Computed values

| crystal | system | functional | remark | result |
|---|---|---|---|---|
| gaseous MgBr⁺ | singlet, cation of: magnesium monobromide | ωB97X-D3(BJ) | - | Mg Hirshfeld charge 1.15 e; Br Hirshfeld charge -0.15 e |
| gaseous MgH(NH2)⁻ | doublet, anion of: amidohydridomagnesium | ωB97X-D3(BJ) | the ion is at best metastable | Mg Hirshfeld charge -0.20 e; Hirshfeld partial charge on the terminal hydrogen bound to the central magnesium -0.32 e; Hirshfeld fragment charge of the amide (NH2) ligand -0.48 e; Hirshfeld N_α − N_β for the Mg atom 0.88; Hirshfeld ρ_s of the terminal H at the central Mg 0.06; Hirshfeld-integrated spin density on the amide (NH2) ligand 0.06 |
| gaseous Mg(NH2)(NEt2)⁻ | doublet, anion of: amido(diethylamido)magnesium | ωB97X-D3(BJ) | - | Mg Hirshfeld charge 0.05 e; Hirshfeld fragment charge of the amide (NH2) ligand -0.47 e; net charge on the diethylamido moiety from Hirshfeld population analysis -0.59 e; Hirshfeld N_α − N_β for the Mg atom 0.81; Hirshfeld-integrated spin density on the amide (NH2) ligand 0.06; Hirshfeld spin on the diethylamide ligand 0.12 |
| gaseous Mg(thd)2⁺ | doublet, cation of: bis(2,2,6,6-tetramethyl-3,5-heptanedionato)magnesium | ωB97X-D3(BJ) | - | Mg Hirshfeld charge 0.62 e; least positive Hirshfeld charge on one 2,2,6,6-tetramethyl-3,5-heptanedionato ligand -0.20 e; most positive Hirshfeld charge on one 2,2,6,6-tetramethyl-3,5-heptanedionato ligand 0.58 e; Hirshfeld N_α − N_β for the Mg atom 0.01; lowest Hirshfeld spin population on one 2,2,6,6-tetramethyl-3,5-heptanedionato ligand 0.00; highest Hirshfeld spin population on one 2,2,6,6-tetramethyl-3,5-heptanedionato ligand 0.99 |
| gaseous Mg(OEt)2 | name: diethoxomagnesium | ωB97X-D3(BJ) | - | Mg Hirshfeld charge 0.79 e; Hirshfeld charge on each ethoxo ligand -0.39 e |
| gaseous Mg(vinyl)Cl⁻ | doublet, anion of: chloro(vinyl)magnesium | ωB97X-D3(BJ) | - | Mg Hirshfeld charge 0.04 e; Hirshfeld partial charge on the CH=CH2 group -0.52 e; Cl Hirshfeld charge -0.51 e; Hirshfeld N_α − N_β for the Mg atom 0.83; Hirshfeld spin population on the ethenyl ligand 0.12; Hirshfeld N_α − N_β for the Cl atom 0.05 |
| gaseous Mg(NHMe)2⁻ | doublet, anion of: bis(methylamido)magnesium | ωB97X-D3(BJ) | - | Mg Hirshfeld charge -0.01 e; Hirshfeld charge on each methylamido ligand -0.50 e; Hirshfeld N_α − N_β for the Mg atom 0.88; Hirshfeld spin population on each methylamido ligand 0.06 |
| gaseous MgCl(SH) | name: chloro(sulfanyl)magnesium | ωB97X-D3(BJ) | - | Mg Hirshfeld charge 0.66 e; Cl Hirshfeld charge -0.36 e; Hirshfeld (stockholder) charge of the sulphanyl (SH) ligand -0.29 e |
| gaseous MgH(NMe2) | name: (dimethylamido)hydridomagnesium | ωB97X-D3(BJ) | - | Mg Hirshfeld charge 0.61 e; Hirshfeld partial charge on the terminal hydrogen bound to the central magnesium -0.24 e; Hirshfeld charge on the NMe2 ligand -0.37 e |
| gaseous MgCpH⁺ | doublet, cation of: (cyclopentadienyl)hydridomagnesium | ωB97X-D3(BJ) | - | Mg Hirshfeld charge 0.64 e; Hirshfeld charge on the Cp ligand 0.54 e; Hirshfeld partial charge on the terminal hydrogen bound to the central magnesium -0.19 e; Hirshfeld N_α − N_β for the Mg atom 0.06; Hirshfeld ρ_spin(Cp) 0.94; Hirshfeld ρ_s of the terminal H at the central Mg 0.00 |
| gaseous MgCl(NCO)⁻ | doublet, anion of: chloro(isocyanato)magnesium | ωB97X-D3(BJ) | - | Mg Hirshfeld charge 0.11 e; Cl Hirshfeld charge -0.50 e; Hirshfeld charge on the isocyanato ligand -0.61 e; Hirshfeld N_α − N_β for the Mg atom 0.89; Hirshfeld N_α − N_β for the Cl atom 0.06; Hirshfeld spin population on the isocyanato ligand 0.06 |
| gaseous MgMeCl⁻ | doublet, anion of: chloro(methyl)magnesium | ωB97X-D3(BJ) | - | Mg Hirshfeld charge -0.01 e; Hirshfeld fragment charge of the CH3 ligand -0.47 e; Cl Hirshfeld charge -0.52 e; Hirshfeld N_α − N_β for the Mg atom 0.83; spin population on the CH₃ ligand from Hirshfeld analysis 0.12; Hirshfeld N_α − N_β for the Cl atom 0.05 |
| gaseous MgCpBr⁺ | doublet, cation of: bromo(cyclopentadienyl)magnesium | ωB97X-D3(BJ) | - | Mg Hirshfeld charge 0.67 e; Hirshfeld charge on the Cp ligand 0.57 e; Br Hirshfeld charge -0.25 e; Hirshfeld N_α − N_β for the Mg atom 0.06; Hirshfeld ρ_spin(Cp) 0.93; Hirshfeld N_α − N_β for the Br atom 0.01 |
| gaseous MgEt2 | name: diethylmagnesium | ωB97X-D3(BJ) | - | Mg Hirshfeld charge 0.65 e; net Hirshfeld charge on each C2H5 ligand -0.32 e |
| gaseous MgH(vinyl)⁻ | doublet, anion of: hydrido(vinyl)magnesium | ωB97X-D3(BJ) | - | Mg Hirshfeld charge -0.14 e; Hirshfeld partial charge on the terminal hydrogen bound to the central magnesium -0.32 e; Hirshfeld partial charge on the CH=CH2 group -0.54 e; Hirshfeld N_α − N_β for the Mg atom 0.85; Hirshfeld ρ_s of the terminal H at the central Mg 0.05; Hirshfeld spin population on the ethenyl ligand 0.10 |
| gaseous MgHEt⁻ | doublet, anion of: ethylhydridomagnesium | ωB97X-D3(BJ) | the ion is at best metastable | Mg Hirshfeld charge -0.15 e; Hirshfeld partial charge on the terminal hydrogen bound to the central magnesium -0.32 e; Hirshfeld charge on the ethyl group -0.53 e; Hirshfeld N_α − N_β for the Mg atom 0.83; Hirshfeld ρ_s of the terminal H at the central Mg 0.05; Hirshfeld spin pop. on Et 0.12 |
| gaseous Mg(thd)⁻ | singlet, anion of: (2,2,6,6-tetramethyl-3,5-heptanedionato)magnesium | ωB97X-D3(BJ) | - | Mg Hirshfeld charge -0.41 e; Hirshfeld charge on the 2,2,6,6-tetramethyl-3,5-heptanedionato ligand -0.58 e |
| gaseous MgCl(OMe) | name: chloro(methoxo)magnesium | ωB97X-D3(BJ) | - | Mg Hirshfeld charge 0.76 e; Cl Hirshfeld charge -0.36 e; methoxo ligand charge (Hirshfeld) -0.40 e |
| gaseous Mg(iPr-amd)⁻ | singlet, anion of: (N,N'-diisopropylacetamidinato)magnesium | ωB97X-D3(BJ) | - | Mg Hirshfeld charge -0.38 e; Hirshfeld charge on the N,N'-diisopropylacetamidinato ligand -0.62 e |
| gaseous MgBr(OH)⁻ | doublet, anion of: bromo(hydroxo)magnesium | ωB97X-D3(BJ) | - | Mg Hirshfeld charge 0.01 e; Br Hirshfeld charge -0.53 e; Hirshfeld partial charge of the OH fragment -0.48 e; Hirshfeld N_α − N_β for the Mg atom 0.90; Hirshfeld N_α − N_β for the Br atom 0.07; Hirshfeld spin density on the hydroxide ligand 0.04 |
| gaseous Mg(allyl) | name: (allyl)magnesium | ωB97X-D3(BJ) | - | Mg Hirshfeld charge 0.32 e; net charge on the allyl group from Hirshfeld population analysis -0.32 e; Hirshfeld N_α − N_β for the Mg atom 0.89; Hirshfeld spin population on the allyl ligand 0.11 |
| gaseous MgBr2⁻ | doublet, anion of: magnesium dibromide | ωB97X-D3(BJ) | - | Mg Hirshfeld charge 0.01 e; Hirshfeld net atomic charge on each bromine -0.51 e; Hirshfeld N_α − N_β for the Mg atom 0.86; spin population (Hirshfeld) of each bromine atom 0.07 |
| gaseous Mg(O2CH)2⁻ | doublet, anion of: bis(formato)magnesium | ωB97X-D3(BJ) | the ion is at best metastable | Mg Hirshfeld charge 0.07 e; Hirshfeld charge on each formato ligand -0.54 e; Hirshfeld N_α − N_β for the Mg atom 0.85; Hirshfeld spin population on each formato ligand 0.08 |
| gaseous MgH(OiPr)⁺ | doublet, cation of: hydrido(isopropoxo)magnesium | ωB97X-D3(BJ) | - | Mg Hirshfeld charge 0.80 e; Hirshfeld partial charge on the terminal hydrogen bound to the central magnesium -0.18 e; OiPr Hirshfeld charge 0.38 e; Hirshfeld N_α − N_β for the Mg atom 0.03; Hirshfeld ρ_s of the terminal H at the central Mg 0.00; Hirshfeld spin population on the isopropoxide ligand 0.98 |